O vacancy decorated with NH near the interface of amorphous La2O3 on amorphous SiO2, within non-crystalline La2O3, 1.8 Å from interface no. 1; HSE06 (remark: one site in one model; not checked against measurements); energy released on binding a free NH radical (positive if bound), charge 0 throughout 6.48 eV
an O vacancy with added NH near the interface of Al2O3 on GaN(0001), 0.8 Å into the amorphous Al2O3 from interface 1, the Ga face, (0001), of GaN against Al2O3; HSE06 (remark: one site in one model; a lower structure may be missing; not checked against measurements); binding energy relative to the gas-phase NH radical (positive when bound), Fermi energy at the VBM of GaN 2.01 eV; binding energy relative to an isolated NH radical (positive if bound), EF at the middle of the GaN gap 5.22 eV